Simulation summary

compound & theory & remark & result \\
\hline
PbS (100)/AlInAs$_2$ (001) [zincblende (100)] & r2SCAN+rVV10 & - & ideal work of separation 0.78 J/m^2; shortest distance across the interface 2.78 angstrom; interfacial dipole -0.48 eV \\
Ni$_3$Se$_2$ (11-20)/Mg$_2$PN$_3$ (100) & r2SCAN+rVV10 & - & shortest distance across the interface 1.92 angstrom; interfacial dipole 2.17 eV \\
SrSiO$_3$ (11-1)/Ba$_4$As$_2$O (001) & r2SCAN+rVV10 & - & ideal work of separation 0.56 J/m^2; shortest distance across the interface 2.55 angstrom; interfacial dipole -0.07 eV \\
ScRh$_3$ (110)/ZnGeAs$_2$ (110) & r2SCAN+rVV10 & - & shortest distance across the interface 2.32 angstrom; interfacial dipole -0.40 eV \\
hexagonal MoTe$_2$ (0001)/CdZnTe$_2$ (112) [zincblende (110)] & r2SCAN+rVV10 with HSE06 band edges & - & barrier height for holes going from MoTe$_2$ to CdZnTe$_2$ 0.17 eV; barrier height for electrons going from CdZnTe$_2$ to MoTe$_2$ -0.16 eV \\
Ta (110) in contact with Li-terminated LiAlO$_2$ (101) & r2SCAN+rVV10 & this method failed a lab check: a work of adhesion's change between two substrates & ideal work of separation 1.41 J/m^2; metal–substrate work of adhesion W$_a$ (not exceeding 2σ_metal) 1.41 J/m^2; θ$_c$ 120 ° \\
interface of MgSe$_{0.1875}$S$_{0.8125}$ with ZnSe, strained to ZnSe (001) & HSE06+SOC & - & barrier height for electrons going from MgSe0.1875S0.8125 to ZnSe -0.475 eV; barrier height for holes going from MgSe0.1875S0.8125 to ZnSe -1.305 eV; computed bandgap of MgSe0.1875S0.8125 4.103 eV; computed bandgap of ZnSe 2.323 eV \\
Os on AlAs(001) & r2SCAN & - & areal energy density of the interface 1.94 J/m^2 \\
LiF (100)/Ge (100) & HSE06 & this method missed its lab check & barrier height for electrons going from Ge to LiF 5.62 eV \\
TiRe contact on Ge (100) & r2SCAN & - & areal energy density of the interface 0.49 J/m^2 \\
CuAu(101) on GaN(10−10) (wurtzite structure) & r2SCAN+rVV10 & this method failed its lab check & ideal work of separation 1.68 J/m^2; metal–substrate work of adhesion W$_a$ (not exceeding 2σ_metal) 1.68 J/m^2; θ$_c$ 79 ° \\
Ga (010)–monolayer GeSe interface & r2SCAN+rVV10 & the sheet didn't stay whole & work per unit area to rigidly separate the interface 1.131 J/m^2; interlayer distance 2.55 angstrom; WF of the contact 4.826 eV; vacuum level shift on adding the 2D layer -0.379 eV \\
TaC on SiGe(001) & r2SCAN & - & areal energy density of the interface 1.31 J/m^2 \\
PrOCl (001)/Bi$_2$O$_2$Se (103) & r2SCAN+rVV10 & - & ideal work of separation 0.50 J/m^2; shortest distance across the interface 2.92 angstrom; interfacial dipole 0.50 eV \\
Ca$_2$Nb$_2$O$_7$ (110) covered by ScAl$_3$ (110) & r2SCAN+rVV10 with HSE06 band edges & this method failed a lab check: a barrier's change between two metals on one substrate & n-type Schottky barrier 0.42 eV; p-type Schottky barrier 2.51 eV \\
Hf$_3$Al$_3$C$_5$ (0001)/trigonal La$_2$O$_3$ (0001) & r2SCAN+rVV10 & this method failed a lab check: work of separation & ideal work of separation 1.41 J/m^2 \\
Na (110)/GdTaO$_4$ (001) & r2SCAN+rVV10 & this method failed a lab check: work of separation & ideal work of separation 0.57 J/m^2 \\
Ti2AlC on Si(110) & r2SCAN with HSE06 band edges & this method failed its lab check & n-type Schottky barrier 0.35 eV; p-type Schottky barrier 0.77 eV \\
crystalline Hf$_3$Nb gate on Al$_2$O$_3$, interfacial oxygen 7 nm⁻² & r2SCAN & a learned potential made the glass & vacuum WF of the gate electrode with the dielectric removed 3.889 eV; unrelaxed W$_{ad}$ 2.232 J/m^2 \\
BeO (10-10) covered by Ni$_3$Sn$_4$ (100) & r2SCAN+rVV10 with HSE06 band edges & this method failed a lab check: a barrier's change between two metals on one substrate & n-type Schottky barrier 4.84 eV; p-type Schottky barrier 4.75 eV \\
HfO$_2$ on a GaP substrate & dielectric-dependent PBE0 & a learned potential made the glass; this method failed its lab check & computed insulator bandgap E$_g$ 6.231 eV \\
LaMg$_3$ (111)/hexagonal BN (0001) & r2SCAN+rVV10 & - & shortest distance across the interface 2.95 angstrom; interfacial dipole 0.49 eV \\
SnO (001)/AlInAs$_2$ (001) [zincblende (100)] & r2SCAN+rVV10 with HSE06 band edges & - & barrier height for holes going from SnO to AlInAs$_2$ 0.03 eV; barrier height for electrons going from AlInAs$_2$ to SnO -1.13 eV \\
Os$_3$Al gate on HfO$_2$ & r2SCAN & a learned potential made the glass; this method failed a lab check: effective work function on HfO₂ & metal gate effective work function 4.041 eV \\
CoSi on Si(111), with segregated S & r2SCAN & - & areal energy density of the interface 1.34 J/m^2 \\
P-3m1 Ta2C(01-11) on P-4m2 AlInAs2(100) [zincblende (110)] & r2SCAN+rVV10 & - & shortest distance across the interface 2.53 angstrom; interfacial dipole 0.28 eV \\
Pbam Y4C5(100) on Fm-3m ZrO2(111) & r2SCAN+rVV10 with HSE06 band edges & this method failed a lab check: a barrier's change between two metals on one substrate & n-type Schottky barrier 0.36 eV; p-type Schottky barrier 4.64 eV \\
B$_2$Hf$_2$O$_7$ on a SiGe$_3$ substrate & r2SCAN with hybrid band edges & a learned potential made the glass; this method failed its lab check & CBO (B$_2$Hf$_2$O$_7$ relative to SiGe$_3$) 2.792 eV; VBO (barrier for holes) 3.714 eV \\
crystalline TiZrN$_2$ gate on Al$_2$O$_3$, interfacial oxygen 2 nm⁻² & r2SCAN & a learned potential made the glass & vacuum WF of the gate electrode with the dielectric removed 4.645 eV; unrelaxed W$_{ad}$ 3.265 J/m^2 \\
interface of In$_{0.4375}$Al$_{0.0625}$Ga$_{0.5}$As with InP, strained to InP (001) & HSE06+SOC & - & barrier height for electrons going from In$_{0.4375}$Al$_{0.0625}$Ga$_{0.5}$As to InP 0.205 eV; barrier height for holes going from In$_{0.4375}$Al$_{0.0625}$Ga$_{0.5}$As to InP 0.428 eV; computed bandgap of In$_{0.4375}$Al$_{0.0625}$Ga$_{0.5}$As 0.751 eV; computed bandgap of InP 1.384 eV \\
Pm-3m ZrRh3(110) on Pm-3m LaAlO3(110) & r2SCAN+rVV10 & - & shortest distance across the interface 2.06 angstrom; interfacial dipole 0.19 eV \\
Ge/AlAs0.6875P0.3125 on Ge(110) & HSE06+SOC & - & barrier height for holes going from Ge to AlAs$_{0.6875}$P$_{0.3125}$ 1.358 eV; computed bandgap of Ge 0.716 eV; computed bandgap of AlAs$_{0.6875}$P$_{0.3125}$ 1.984 eV \\